Simulation summary

formula	case	theory	remark	result
adsorbed CH$_3$CH$_2$CH$_2$ on Ni(111)	-	r2SCAN+rVV10//rev-vdW-DF2	the same calculation in rev-vdW-DF2 missed its lab check	ΔE$_{form}$ (ref. CH$_4$(g) and H$_2$(g)) 1.67 eV
RhO[CH3C(NCH3)2] adsorbate on the (111) facet of Rh	Me-amd: N,N'-dimethylacetamidinate	r2SCAN+rVV10//rev-vdW-DF2	the same calculation in rev-vdW-DF2 missed its lab check; the slab's lower magnetic state isn't used	ΔE$_{form}$, energy zero set by solid Rh and CH$_4$, NH$_3$, H$_2$O and H$_2$ gases 4.85 eV
F on O's site in amorphous InGaZnO4	mean over 7 sites with 1 In + 1 Ga + 1 Zn around the defect's anion, Fermi level at the conduction band minimum, against ½F2 and ½O2	hybrid DFT (HSE06)	a learned potential made the glass; not checked against measurements; some sites trap no further electrons; some of its traps are shallow in r2SCAN, and may ionise in a larger cell	E^f (q = -1) 0.93 eV
a C vacancy near the interface of SiO2 on 4H-SiC(11-20)	3.8 Å into the 4H-SiC from interface 2, at a site bonded to 4 Si, Fermi level at the VBM of 4H-SiC, against graphite	hybrid DFT (HSE06)	one site in one model; a nearby site is lower; a lower state of another sort isn't counted; not checked against measurements	defect formation energy E$_f$ for q = +1 3.14 eV
CH3NCC(CH2)O adsorbed on Ni-terminated δ-Ni2Si(100) (axes b < a < c)	-	rev-vdW-DF2	this method missed its lab check	formation energy relative to CH$_4$(g), H$_2$O(g), NH$_3$(g) and H$_2$(g) 4.69 eV
Co(tmeda) adsorbed on Co/Si-terminated CoSi(100)	tmeda: tetramethylethylenediamine	RPBE//rev-vdW-DF2	the same calculation in rev-vdW-DF2 missed its lab check	formation energy (reference phases: Co(s), CH$_4$(g), NH$_3$(g), H$_2$(g)) 7.54 eV
(CH3)3CN adsorbed on Mo(110) precovered with 9.1 O per nm²	1.75 nm² cell	RPBE//rev-vdW-DF2	the same calculation in rev-vdW-DF2 missed its lab check on clean surfaces	formation energy relative to CH$_4$(g), NH$_3$(g) and H$_2$(g) 3.11 eV
CH$_3$C(CH$_3$)NC adsorbed on the Ni/Si-terminated NiSi(111) surface	-	r2SCAN+rVV10//rev-vdW-DF2	the same calculation in rev-vdW-DF2 missed its lab check	formation energy relative to CH$_4$(g), NH$_3$(g) and H$_2$(g) 4.00 eV